ScInSe2 (#166) | HSE06 | calculated minimum vertical gap between the valence and conduction bands 1.52 eV
Pb2ScTaO6 (R3) | HSE06 | total magnetic moment per atom 0.0 Bohr magnetons per atom